Simulation summary

Task: estimate the PBEsol result for InAl2As2Bi [Pm].
Answer: frequency of the lowest Γ-point optical mode (negative values denote imaginary frequencies) 10.75 1/cm

Task: estimate the PET-MAD-S 1.6 (machine-learned potential) result for Ag4Zn2InGa [Cmmm] (+1.5% uniaxial strain along [001]).
Answer: frequency of the lowest Γ-point optical mode (negative values denote imaginary frequencies) 26.12 1/cm

Task: estimate the HSE06 result for CrNi4 [I4/m].
Answer: frequency of the lowest Γ-point optical mode (negative values denote imaginary frequencies) 185.6 1/cm

Q: What does GFN1-xTB (tight binding) give for Ti3HfC2N2 [Cmmm]?
A: The frequency of the lowest Γ-point optical mode (negative values denote imaginary frequencies) is 63.76 1/cm.

Q: What does PBEsol give for AgAuPt2 [#10] (-1% biaxial strain in the (001) plane)?
A: The frequency of the lowest Γ-point optical mode (negative values denote imaginary frequencies) is 68.49 1/cm.

Task: estimate the HSE06 result for ordered Mg0.5Zn0.5Sc [#225].
Answer: frequency of the lowest Γ-point optical mode (negative values denote imaginary frequencies) 132.7 1/cm

Q: What does PBEsol give for LaLiSTe [R-3m] (+1.5% biaxial strain in the (10-10) plane)?
A: The frequency of the lowest Γ-point optical mode (negative values denote imaginary frequencies) is 51.08 1/cm.

Q: What does PBEsol give for ordered Ta0.75Nb0.25CoGe [#215] (-0.5% uniaxial strain along [110])?
A: The frequency of the lowest Γ-point optical mode (negative values denote imaginary frequencies) is 120.9 1/cm.

Q: What does PET-OMat-S (machine-learned potential) give for CoPtSi4 [R-3m]?
A: The frequency of the lowest Γ-point optical mode (negative values denote imaginary frequencies) is 81.60 1/cm.

Task: estimate the PBEsol result for In2Al3P3Sb2 [R3m].
Answer: frequency of the lowest Γ-point optical mode (negative values denote imaginary frequencies) 28.50 1/cm

Q: What does PBEsol give for Al2Se5 [#87] (-1% uniaxial strain along [100])?
A: The frequency of the lowest Γ-point optical mode (negative values denote imaginary frequencies) is 98.50 1/cm, the average ε∞ is 10.40 and the long-wavelength refractive index n∞ averaged over polarisation directions is 3.225.

Task: estimate the SevenNet-l3i5 (machine-learned potential) result for Al2Ti [#191].
Answer: frequency of the lowest Γ-point optical mode (negative values denote imaginary frequencies) 176.1 1/cm

Task: estimate the SevenNet-l3i5 (machine-learned potential) result for CNVZr [#109].
Answer: frequency of the lowest Γ-point optical mode (negative values denote imaginary frequencies) -151.2 1/cm

Task: estimate the HISS result for SrZn5 [#191].
Answer: frequency of the lowest Γ-point optical mode (negative values denote imaginary frequencies) 93.58 1/cm

Q: What does r²SCAN+D3(BJ) give for Ag2MgS4Si [#121] (at 4 GPa)?
A: The frequency of the lowest Γ-point optical mode (negative values denote imaginary frequencies) is 37.61 1/cm, the average ε∞ is 5.428, the long-wavelength refractive index n∞ averaged over polarisation directions is 2.330 and the optical anisotropy Δn (ne − no) is 0.159.

Q: What does r2SCAN give for AuLaPt2 [#123]?
A: The frequency of the lowest Γ-point optical mode (negative values denote imaginary frequencies) is 70.36 1/cm.

Task: estimate the PET-OMat-S (machine-learned potential) result for InMg2Zr [#123].
Answer: frequency of the lowest Γ-point optical mode (negative values denote imaginary frequencies) 131.1 1/cm

Q: What does r2SCAN give for ordered Ba0.25Ca0.75S [#65] (+3% shear strain between [001] and [100])?
A: The frequency of the lowest Γ-point optical mode (negative values denote imaginary frequencies) is 87.64 1/cm, the average ε∞ is 4.589 and the long-wavelength refractive index n∞ averaged over polarisation directions is 2.142.

Q: What does GFN1-xTB (tight binding) give for B3InN3P [#160]?
A: The frequency of the lowest Γ-point optical mode (negative values denote imaginary frequencies) is 74.63 1/cm.

Task: estimate the r²SCAN+D4 result for Cl2Rb [#139] (on the lattice of CsCl2).
Answer: frequency of the lowest Γ-point optical mode (negative values denote imaginary frequencies) 23.65 1/cm, average ε∞ 2.706, long-wavelength refractive index n∞ averaged over polarisation directions 1.645 and optical anisotropy Δn (ne − no) 0.605

Task: estimate the HSE06 result for AgAl3Si2Zr3 [#189].
Answer: frequency of the lowest Γ-point optical mode (negative values denote imaginary frequencies) -50.93 1/cm

Task: estimate the PBEsol result for AuCu6Si [#187].
Answer: frequency of the lowest Γ-point optical mode (negative values denote imaginary frequencies) 78.03 1/cm, ρab (phonon-limited, 300 K) 11.36 μΩ-cm, ρph(300 K) along c 6.596 μΩ-cm, electron-phonon coupling constant λ 0.294 and mean free path le of conduction electrons at 300 K 13.02 nm

Q: What does PET-MAD-S 1.6 (machine-learned potential) give for CaZnGe [F-43m]?
A: The frequency of the lowest Γ-point optical mode (negative values denote imaginary frequencies) is 156.4 1/cm.

Q: What does PBEsol give for CaCuZn2 [#160]?
A: The frequency of the lowest Γ-point optical mode (negative values denote imaginary frequencies) is 71.89 1/cm, the ρab (phonon-limited, 300 K) is 9.033 μΩ-cm, the ρph(300 K) along c is 28.67 μΩ-cm, the electron-phonon coupling constant λ is 0.481 and the mean free path le of conduction electrons at 300 K is 8.825 nm.

Q: What does HSEsol give for Li2LaAlO4 [I-42m]?
A: The frequency of the lowest Γ-point optical mode (negative values denote imaginary frequencies) is 190.4 1/cm.

Task: estimate the PET-OMat-S (machine-learned potential) result for AgNiTi4 [#123].
Answer: frequency of the lowest Γ-point optical mode (negative values denote imaginary frequencies) 90.81 1/cm

Task: estimate the PBEsol result for W2Mo3N5 [P-6m2].
Answer: frequency of the lowest Γ-point optical mode (negative values denote imaginary frequencies) 65.21 1/cm

Q: What does MACE-MPA-0 (machine-learned potential) give for BInSb6Y4 [#8]?
A: The frequency of the lowest Γ-point optical mode (negative values denote imaginary frequencies) is 17.12 1/cm.

Task: estimate the PET-MAD-S 1.6 (machine-learned potential) result for ordered MgAs0.5P3.5 [#1].
Answer: frequency of the lowest Γ-point optical mode (negative values denote imaginary frequencies) 107.0 1/cm

Q: What does HSE06 give for BaBr2CdO2Pb [#8]?
A: The frequency of the lowest Γ-point optical mode (negative values denote imaginary frequencies) is 51.19 1/cm.

Task: estimate the N12 result for Be4OSe3 [#215] (+2% uniaxial strain along [110], other dimensions held).
Answer: frequency of the lowest Γ-point optical mode (negative values denote imaginary frequencies) 151.1 1/cm, average ε∞ 5.857 and long-wavelength refractive index n∞ averaged over polarisation directions 2.420

Q: What does HSE06 give for Nb5W [#12]?
A: The frequency of the lowest Γ-point optical mode (negative values denote imaginary frequencies) is 128.1 1/cm.